Simulation summary

## K2N2O5 (No. 1), substitutional F impurity at the O site (site 2 of 5), 1 in every 20 substituted
hybrid DFT (HSE06) results
substitution energy: -0.6 eV

## Pt2Mg (No. 141), substitutional Zn impurity at the Mg site, 1 in every 8 substituted
DFT (PBEsol) results
DOS within ~0.4 eV of E_F: 0.481 states/eV per atom

## ScSrAs (No. 139)
DFT (r2SCAN) results
atomic volume: 26 Å³ per atom

## VMo2WTe8 (No. 156), neutral Mo vacancy (site 1 of 2), 36-atom supercell
r²SCAN+rVV10 results
average outward breathing displacement of the defect's nearest neighbours: -0.028 Å
largest host-atom relaxation distance: 0.032 Å

## NiGeP3 (No. 9)
DFT (PBEsol) results
lowest zone-center optical phonon frequency (negative if imaginary): 101.8 cm^-1

## B6C (No. 166), substitutional Ga impurity at the C site, 12.5% Ga doping
PBEsol+D3 results
DOS within ~0.4 eV of E_F: 0.080 states/eV per atom

## CdLiPSe4 (100) (No. 82), 6.2 Å thick
hybrid DFT (HSE06) results
calculated energy band gap: 3.1 eV

## Sc2Ba3O7 (No. 139), neutral Ba vacancy (12-fold site), relative to the pure elements, supercell of 24 atoms
DFT-LDA results
remark: doubtful: it includes the strain energy of another functional's geometry
ΔE_f: 10.1 eV

## Al7Au (No. 225), neutral interstitial C atom, supercell size: 64 atoms, chemical potential limit: Au-rich
DFT (r2SCAN) results
remark: doubtful
ΔE_f: 1.0 eV

## InCuGa2O4 (C2/m), neutral Ga-on-Cu antisite, 32-atom cell
r²SCAN+SOC results
DOS within ~0.4 eV of E_F: 0.143 states/eV per atom

## NbSr2N3 (No. 15)
TASK results
calculated smallest direct gap: 3.373 eV

## MoV4 (0001) (No. 166), 13.0 Å thick
DFT (r2SCAN) results
surface energy σ: 3.2 J m⁻²